a-InGaZnO (In:Ga:Zn = 2:3:1), O atom (bonded to 3 In and 1 Ga at 1.97 to 2.49 Å), pristine, quenched model 7 by LAK on r2SCAN geometries (remark: such values missed their lab check; a learned potential made the glass) => nuclear quadrupole coupling constant C_Q of ¹⁷O -2.09 MHz
amorphous In-Ga oxide (In:Ga = 1:5), O atom (bonded to 3 Ga; 3.91 Å from the defect) at an O vacancy holding one H (charge +1; as H on metal; the missing O was bonded to 3 Ga; nearest metals Ga at 1.9 Å, Ga at 2.2 Å, Ga at 2.5 Å, Ga at 3.4 Å and Ga at 3.4 Å) by HSE06 on r2SCAN geometries (remark: such values missed their lab check; a learned potential made the glass; includes a lasting rearrangement of the glass) => nuclear quadrupole coupling constant C_Q of ¹⁷O 6.28 MHz
amorphous In-Ga-Zn oxide (In:Ga:Zn = 3:2:1), O atom (bonded to 3 In and 1 Ga; 2.90 Å from the defect) at interstitial H (charge +1; as a hydroxyl; nearest metals Ga at 2.5 Å, In at 2.6 Å, Ga at 2.6 Å, In at 2.7 Å and In at 2.8 Å) by LAK on r2SCAN geometries (remark: such values missed their lab check; a learned potential made the glass) => nuclear quadrupole coupling constant C_Q of ¹⁷O -1.19 MHz
amorphous Ga-Zn oxide (Ga:Zn = 5:1), O atom (bonded to 3 Ga at 1.82 to 1.95 Å) (the higher in coupling of 2 such), defect-free, quenched sample 3 by LAK on r2SCAN geometries (remark: such values missed their lab check; a learned potential made the glass) => nuclear quadrupole coupling constant C_Q of ¹⁷O 5.71 MHz
a-Ga-Zn-O (cation ratio Ga:Zn = 2:1), O atom (bonded to 1 Ga and 2 Zn; 1.95 Å from the defect) at interstitial H (charge +1; as a hydroxyl; nearest metals Zn at 2.4 Å, Zn at 2.5 Å, Ga at 2.6 Å, Zn at 2.7 Å and Ga at 3.0 Å) by LAK on r2SCAN geometries (remark: such values missed their lab check; a learned potential made the glass; includes a lasting rearrangement of the glass) => nuclear quadrupole coupling constant C_Q of ¹⁷O 3.49 MHz
a-In-Zn-O (cation ratio In:Zn = 1:2), O atom (bonded to 4 Zn at 1.91 to 2.07 Å), pristine, quenched model 6 by LAK on r2SCAN geometries (remark: such values missed their lab check; a learned potential made the glass) => nuclear quadrupole coupling constant C_Q of ¹⁷O 1.94 MHz
amorphous Ga-Zn oxide (Ga:Zn = 1:1), O atom (bonded to 3 Ga; 2.67 Å from the defect) at an O vacancy holding two H (charge 0; as two H on metals; the missing O was bonded to 2 Ga and 1 Zn; nearest metals Ga at 1.8 Å, Ga at 2.1 Å, Zn at 2.1 Å, Ga at 3.5 Å and Zn at 3.7 Å) by HSE06 on r2SCAN geometries (remark: such values missed their lab check; a learned potential made the glass) => nuclear quadrupole coupling constant C_Q of ¹⁷O 4.83 MHz
a-In-Zn-O (cation ratio In:Zn = 5:1), O atom (bonded to 4 In; 3.86 Å from the defect) at two interstitial H from a split H2 (charge 0; as one H on metal and a hydroxyl; the metals nearest to either H are In at 1.8 Å, Zn at 2.3 Å, In at 2.6 Å, In at 2.8 Å and In at 3.2 Å) by LAK on r2SCAN geometries (remark: such values missed their lab check; a learned potential made the glass) => nuclear quadrupole coupling constant C_Q of ¹⁷O -1.31 MHz
amorphous In-Ga-Zn oxide (In:Ga:Zn = 1:3:6), O atom (bonded to 2 Ga and 1 Zn; 3.74 Å from the defect) at interstitial H (charge +1; as a hydroxyl; nearest metals Zn at 2.2 Å, Zn at 2.4 Å, Ga at 2.4 Å, In at 2.7 Å and Zn at 2.8 Å) by LAK on r2SCAN geometries (remark: such values missed their lab check; a learned potential made the glass) => nuclear quadrupole coupling constant C_Q of ¹⁷O 3.58 MHz
a-InGaZnO (In:Ga:Zn = 3:1:1), O atom (bonded to 2 In and 2 Zn; to 2 In, 1 Ga and 2 Zn without the defect; 2.66 Å from the defect) at an O vacancy (charge +2; the missing O was bonded to 2 In and 2 Zn; nearest metals Zn at 2.2 Å, In at 2.5 Å, Zn at 2.6 Å, In at 2.7 Å and Zn at 3.6 Å) by HSE06 on r2SCAN geometries (remark: such values missed their lab check; a learned potential made the glass) => nuclear quadrupole coupling constant C_Q of ¹⁷O -1.68 MHz